formula, space group, system, method, remark, energy of the cheapest swap of two unlike atoms [eV]
TiMnSi, P-62m, elements: metals, r2SCAN meta-GGA, -, 1.42
Fe3Zn2B, P4132, elements: metals, r2SCAN meta-GGA, -, 1.23
MoIr2, P21/m, elements: metals, r2SCAN meta-GGA, -, 0.14
La3CdP3Te, R3m, elements: metals, r2SCAN meta-GGA, -, 1.57
Y3Pd5, Cmcm, -, r2SCAN meta-GGA, -, 1.88
HfCoAuZn, I-4m2, elements: metals, r2SCAN meta-GGA, -, -0.01
Ba4PtSe3, I4/mmm, elements: metals, r²SCAN+rVV10, another defect is cheaper, 7.54
PrNi9In2, P4/mbm, elements: metals, r2SCAN meta-GGA, -, 0.95
Cs2Sc2Te3S, P3m1, elements: metals, r²SCAN+rVV10, -, 3.50
antifluorite magnesium stannide, Fm-3m, elements: metals, r²SCAN+rVV10, -, 3.30
Tb4TaAl12, Im-3m, elements: metals, r2SCAN meta-GGA, -, 0.84
SrZn5, P6/mmm, elements: metals, r2SCAN meta-GGA, -, 2.87